DFT results

Task: estimate the DFT (PBE) result for orthorhombic TaOs (No. 62).
Answer: formation energy -0.19 eV per atom

Task: estimate the r²SCAN+rVV10 result for Hf2Zr3Pt3B (P63/mcm).
Answer: theoretical band-gap energy 0.00 eV

Task: estimate the r2SCAN meta-GGA result for rhombohedral CsAgF2 (No. 166).
Answer: theoretical band-gap energy 3.27 eV

Task: estimate the r²SCAN+U+rVV10 result for NaMn2O3(OH) (Cmc21).
Answer: total magnetic moment per atom 0.00 μ_B/atom

Q: What does r2SCAN meta-GGA give for 1T-LiTiS2 (spin polarisation off)?
A: The bulk modulus is 70 GPa.

Q: What does r2SCAN meta-GGA give for PaMnSi2 (Pnma)?
A: The cell volume per atom is 16.9 A^3/atom.

Q: What does a test of r²SCAN's magnetic order (no splitting calculated) give for LiSrCaFeN2 (P42/m)?
A: The average altermagnetic spin splitting (HSE06) is 0.000 eV.

Task: estimate the r²SCAN+rVV10 result for Li2MnTe2 (Ibam).
Answer: density 4.50 g/cm^3, energy relative to competing phases 37 meV/atom and cohesive energy per atom 3.23 eV per atom

Task: estimate the r2SCAN meta-GGA result for Hf2Co3NiSi4 (P-4m2) (no spin).
Answer: cell volume per atom 13.1 A^3/atom

Q: What does HSE06 hybrid DFT give for monoclinic KNaO (No. 12)?
A: The theoretical smallest direct band-gap energy Eg,dir is 3.27 eV.

Q: What does r²SCAN+D4 give for trigonal AlAsO3 (No. 163)?
A: The density is 4.02 g/cm^3 and the energy relative to competing phases is 2 meV/atom.

Task: estimate the r2SCAN meta-GGA result for cubic Ti2RuCu (No. 225).
Answer: cell volume per atom 14.4 A^3/atom